With HSE06, we obtain for ZnCd3Ga2N2O4 [P1] a volume of 13.8 Å^3/atom.